Calculated properties

| formula | space group | theory | calculated E_gap [eV] |
|---|---|---|---|
| orthorhombic Y₃RuSe₂ | No. 71 | DFT (r2SCAN) | 0.00 |
| orthorhombic tripotassium orthovanadate | No. 62 | hybrid DFT (HSE06) | 5.72 |